Simulation summary

ordered Sr0.5Ca0.5Ag2GeS4 in #16 by LDA -> mixing energy relative to SrAg2GeS4 and CaAg2GeS4 in the I222 structure 1.050 meV/atom